amorphous HfO2 with 6.7 OH/nm², reaction O-H* + ZrCl4 → O-ZrCl3* + HCl at a full inhibitor layer of butanethiol (bound by BuSH + OH* → C4H9S* + H2O; 3.3 per nm²), at a gas pressure of 10 Pa, in a 1.19 nm² simulation cell
functional: transition-state theory on optB88-vdW//r²SCAN+rVV10
remark: not checked against measurements; from a constrained structure, not a true saddle; one patch of a glass that a learned potential made; the separated products may be too high; with estimated vibrations
lg(r_net / s⁻¹) per site, competing pathways excluded, T = 150 °C: 3.6
lg(r_net / s⁻¹) per site, competing pathways excluded, T = 250 °C: 4.1
lg(r_net / s⁻¹) per site, competing pathways excluded, T = 350 °C: 3.9

amorphous SiO2 with 4.1 Si-CH3 per nm², reaction RuCp2 → Ru(C5H5)* + C5H5* (opening one of the surface's Si-O bonds; RuCp2 = bis(cyclopentadienyl)ruthenium), 1.45 nm² cell, gas at 10 Pa
functional: transition-state theory on optB88-vdW//r²SCAN+rVV10
remark: r2SCAN+rVV10 missed its lab check on sticking probabilities; may include the release of crowding strain; one patch of a glass that a learned potential made; the product can fall back, so it assumes a further step that takes 1 s; the saddle may be that of another motion; the slab may have a lower form
lg(r_net / s⁻¹) per site, competing pathways excluded, T = 150 °C: -53.3
lg(r_net / s⁻¹) per site, competing pathways excluded, T = 250 °C: -45.5
lg(r_net / s⁻¹) per site, competing pathways excluded, T = 350 °C: -40.2
lg(r_net / s⁻¹) per site, competing pathways excluded, T = 450 °C: -36.4

bare TiN(100) slab, reaction Mo(CO)6 → Mo(CO)5* + CO* at a full inhibitor layer of iodoethane (bound by EtI → C2H5* + I*; 1.7 per nm²), at a gas pressure of 10 Pa, in a 1.78 nm² simulation cell
functional: transition-state theory on optB88-vdW//r²SCAN+rVV10
remark: not checked against measurements; its electronic state is in doubt; the inhibitors move aside, over an unknown barrier; the product can fall back, so it assumes a further step that takes 1 s; with estimated vibrations
lg(r_net / s⁻¹) per site, competing pathways excluded, T = 150 °C: -3.3
lg(r_net / s⁻¹) per site, competing pathways excluded, T = 250 °C: -4.7
lg(r_net / s⁻¹) per site, competing pathways excluded, T = 350 °C: -6.4

bare Cu(111), reaction Ru(EtCp)2 → C14H17Ru* + H* (by C-H scission; Ru(EtCp)2 = bis(ethylcyclopentadienyl)ruthenium) at a full inhibitor layer of butyl(dimethylamino)dimethylsilane (bound by SiMe2(nBu)(NMe2) → SiC8H20N* + ½ H2; 1.3 per nm²), 1.48 nm² cell, gas at 10 Pa
functional: transition-state theory on r²SCAN+rVV10
remark: not checked against measurements; an unconfirmed saddle; assumes that the H is carried off; with estimated vibrations
lg(r_net / s⁻¹) per site, competing pathways excluded, T = 150 °C: -11.0
lg(r_net / s⁻¹) per site, competing pathways excluded, T = 250 °C: -9.0
lg(r_net / s⁻¹) per site, competing pathways excluded, T = 350 °C: -7.6

a-MoO3 with 4.1 OH/nm² (Mo native oxide model), reaction MoCl5 → MoCl4* + Cl* at a full inhibitor layer of butylphosphonic acid (bound by BuPO3H2 + OH* → PC4H10O3* + H2O; 3.4 per nm²), at a gas pressure of 10 Pa, in a 1.46 nm² simulation cell
functional: transition-state theory on rev-vdW-DF2//r²SCAN+rVV10
remark: not checked against measurements; a lower path may exist; a product has no bond to the surface, and might desorb; a structure isn't fully relaxed; a surface atom is drawn up, over an unknown barrier; from a constrained structure, not a true saddle; may be too low, as electrons probably enter the slab's coarsely sampled conduction band; one patch of a glass that a learned potential made; the product can fall back, so it assumes a further step that takes 1 s; with estimated vibrations
lg(r_net / s⁻¹) per site, competing pathways excluded, T = 250 °C: 0.0
lg(r_net / s⁻¹) per site, competing pathways excluded, T = 400 °C: -2.8
lg(r_net / s⁻¹) per site, competing pathways excluded, T = 550 °C: -4.8

clean Ru(0001), reaction Ru(tmm)(CO)3 → Ru(tmm)(CO)3* (between the inhibitors; Ru(tmm)(CO)3 = tricarbonyl(trimethylenemethane)ruthenium) at a full inhibitor layer of (3-aminopropyl)triethoxysilane (bound by APTES → SiC9H22NO3* + ½ H2; 1.3 per nm²), at a gas pressure of 10 Pa, in a 1.57 nm² simulation cell
functional: transition-state theory on rev-vdW-DF2//r²SCAN+rVV10
remark: not checked against measurements; from a constrained structure, not a true saddle; the top may be a constrained point on the way into the layer; with estimated vibrations
lg(r_net / s⁻¹) per site, competing pathways excluded, T = 150 °C: -2.9
lg(r_net / s⁻¹) per site, competing pathways excluded, T = 250 °C: -2.6
lg(r_net / s⁻¹) per site, competing pathways excluded, T = 350 °C: -2.4

clean W(110), reaction C9H13O3Si* + H2 → SiPh(OMe)3 + H* at a full inhibitor layer of trimethoxy(phenyl)silane (bound by SiPh(OMe)3 → SiC9H13O3* + ½ H2; 1.3 per nm²), at a gas pressure of 10 Pa, in a 1.48 nm² simulation cell
functional: transition-state theory on optB88-vdW//r²SCAN+rVV10
remark: r2SCAN+rVV10 missed its lab check on layers' densities and losses; some of the layer's molecules broke further as it was packed; the loss may only thin the layer
lg(r_net / s⁻¹) per site, competing pathways excluded, T = 150 °C: -17.5
lg(r_net / s⁻¹) per site, competing pathways excluded, T = 250 °C: -10.1
lg(r_net / s⁻¹) per site, competing pathways excluded, T = 350 °C: -6.5
lg(r_net / s⁻¹) per site, competing pathways excluded, T = 450 °C: -4.0

amorphous Al2O3 with 7.2 OH/nm², reaction O-H* + MoO2(acac)2 → O-MoO2(acac)* + Hacac (MoO2(acac)2 = bis(acetylacetonato)dioxomolybdenum) at a full inhibitor layer of acetic acid (bound by AcOH + OH* → C2H3O2* + H2O; 5.4 per nm²), at a gas pressure of 10 Pa, in a 1.11 nm² simulation cell
functional: transition-state theory on r²SCAN+rVV10
remark: not checked against measurements; crowded by its periodic images; one patch of a glass that a learned potential made; the inhibitors move aside, over an unknown barrier; the reference layer relaxed to a lower form; the slab has a lower form; with estimated vibrations
lg(r_net / s⁻¹) per site, competing pathways excluded, T = 150 °C: -26.0
lg(r_net / s⁻¹) per site, competing pathways excluded, T = 250 °C: -21.9
lg(r_net / s⁻¹) per site, competing pathways excluded, T = 350 °C: -19.1